{"compound": "c-Si", "system": "(N_{i} + O_{i}) complex, charge 0, spin 1/2, about Cs symmetry, nucleus: Si with 4 Si at 2.34 to 2.36 Å, 3.78 Å from the atom with the most spin, mean of 2 alike", "method": "PBEsol on HSE06 geometries", "remark": "this charge is never the stable one; the isotropic part lacks core polarization", "Si-29 contact hyperfine constant [MHz]": -19.1, "anisotropic part b of the silicon-29 hyperfine interaction (where A∥ = a + 2b) [MHz]": -3.37}
{"compound": "Al2Cu", "space_group": "I4/mcm", "system": "point defect Si_{Al}", "method": "RPBE + defect scattering theory", "remark": "not checked against measurements", "orientationally averaged specific residual resistivity (dilute limit) [μΩ cm per at.%]": 1.50}
{"compound": "amorphous SiO2 with 4.1 OH per 100 Å² of surface", "system": "reaction O-[C6H12BO2]* + MoO2Cl2 → O-MoOCl2(O[C6H12BO2])* at a full inhibitor layer of pinacolborane (bound by HBpin + H* → BC6H12O2* + H2; 2.8 per nm²), less one molecule per cell,, 1.45 nm² supercell, gas pressure 10 Pa", "method": "transition-state theory on optB88-vdW//r2SCAN+rVV10", "remark": "not checked against measurements; one patch of a glass that a learned potential made; the slab has a lower form; with estimated vibrations", "log k (base 10, k in s⁻¹) for the surface reaction from the adsorbed state at 400 °C": 0.4}
{"compound": "gas-phase reaction Al(iPr-amd)Cl2 → Al(CH3CH(CH3)NC(CH3)NCHCH3)Cl2 + CH3", "system": "iPr-amd: N,N'-diisopropylacetamidinate", "method": "CCSD(T)//PBE0-D3(BJ)", "remark": "not checked against measurements", "298 K enthalpy of reaction [kJ mol⁻¹]": 331.5}